DFT results

compound; symmetry; case; experimental value; theory; remark; result
LiBeAs; P4/nmm; -; density = 3.41 g/cm³ (ZrSiS type, single crystal); r2SCAN; -; "theoretical density 3.49 g cm⁻³; energy above the convex hull of competing phases -113 meV per atom; E_coh 3.33 eV atom⁻¹"
Bi4Ge3Se6S6; R3c; -; -; r2SCAN; -; ΔE_f -0.4 eV atom⁻¹
CuGaAl4Se8; P-42m; -; -; r2SCAN; -; average volume per atom 24 Å³ per atom
ordered CdTe0.75S0.25; R3m; -; -; r2SCAN; -; average volume per atom 33 Å³ per atom
La4Ag3AuTe8; P1; temperature: 300; -; Boltzmann equation in the hybrid HSE06; -; "average lattice thermal conductivity at 300 K from the Boltzmann transport equation (HSE06) 0.41 W m-1 K-1; min. principal κ_L (300 K, BTE, HSE06) 0.33 W m-1 K-1; κ_L anisotropy (max/min) at 300 K from the HSE06 phonon BTE 1.48; average frequency-normalised phonon broadening at 300 K at the HSE06 level 7.6 %; fraction of the lattice thermal conductivity due to wave-like tunneling at 300 K with the HSE06 hybrid functional 50 %"
Si16BC14N; P1; (12-1) face; -; r2SCAN; may be polar; specific surface energy 3.1 J/m^2
ScZr4Ru3; P4/mmm; -; -; PBEsol; -; bulk elastic modulus 135 GPa
MgTi2Ta2N6; C2; -; -; r2SCAN; -; reflectance contrast between polarisations at 555 nm 9 points